GaAl2As2Sb [I-4m2], at 3 GPa | DFT (LDA) | volume 23.2 Å^3/atom
ordered SnS₀.₄Te₀.₆ [Cm], (001) plane strained biaxially by -1% | SevenNet-0 (machine-learned potential) (remark: doubtful: it relaxed to a cell whose proportions differ from the given one's by over 8%) | volume 30.1 Å^3/atom